Simulation summary

tetragonal Rb$_2$NaLiTe$_2$ (rubidium sodium lithium telluride) [P$\bar{4}$m2]
functional: HSE
average volume per atom: 35.3 A^3/atom

orthorhombic AgCd$_2$AlS$_4$ (silver cadmium aluminum sulfide) [Ama2]
functional: r²SCAN
average volume per atom: 23.3 A^3/atom

monoclinic Pb$_4$SSe$_3$ [P2$_1$/m]
functional: HSE
average volume per atom: 28.7 A^3/atom

Y5Fe2 [C2/c]
functional: MACE-MPA-0 (machine-learned potential)
average volume per atom: 25.2 A^3/atom

orthorhombic V$_3$CrAl$_5$ intermetallic [Imm2]
functional: PET-OMat-S (machine-learned potential)
average volume per atom: 14.3 A^3/atom

BaHfS3 [Cmcm]
functional: PET-OMAD-S (machine-learned potential)
average volume per atom: 25.5 A^3/atom

monoclinic Sc$_4$CoSb (scandium cobalt antimonide) [C2/c]
functional: PET-OMat-S+D3(BJ) (machine-learned potential)
average volume per atom: 20.7 A^3/atom

trigonal SnPbGeBr$_6$ [P312]
functional: r²SCAN+rVV10
average volume per atom: 32.8 A^3/atom

monoclinic Sr$_5$Ca$_2$ intermetallic [C2/m]
functional: r²SCAN+D4
average volume per atom: 52.1 A^3/atom

Au3SnBi2 [Fmmm]
functional: GGA-PBEsol
average volume per atom: 24.1 A^3/atom

OsTlOCl4 [C2/m]
functional: rVV10
average volume per atom: 22.3 A^3/atom

monoclinic MgWSe$_4$ (magnesium tungsten selenide) [P2/c]
functional: AM05
average volume per atom: 23.4 A^3/atom

monoclinic Cd$_6$TeS$_4$Se [Cm]
functional: Stillinger-Weber (force field)
average volume per atom: 26.7 A^3/atom

hexagonal La$_3$AgAl$_3$Ge$_2$ (lanthanum silver aluminum germanide) [P$\bar{6}$2m]
functional: r²SCAN
average volume per atom: 23.4 A^3/atom

monoclinic Hg$_4$Zn$_2$Se$_3$Te$_3$ [Cm]
functional: Stillinger-Weber (force field)
average volume per atom: 28.8 A^3/atom

rhombohedral TiTa$_2$Ru$_4$Al intermetallic [R$\bar{3}$m]
functional: GGA-PBEsol
average volume per atom: 14.6 A^3/atom